Simulation summary

Th₂PaO₆ in #164, temperature: 2400; PET-OMat; mean linear thermal expansion coefficient from 300 to 2400 K by molecular dynamics with a universal interatomic potential 16.9 10⁻⁶/K; max-to-min spread Δα of the unit-cell axial expansivities between 300 and 2400 K in MD simulations using a universal potential 1.0 10⁻⁶/K
YCuGe in P63/mmc, temperature: 2400; PET-MAD; mean linear thermal expansion coefficient from 300 to 2400 K by molecular dynamics with a universal interatomic potential 14.4 10⁻⁶/K; max-to-min spread Δα of the unit-cell axial expansivities between 300 and 2400 K in MD simulations using a universal potential 16.0 10⁻⁶/K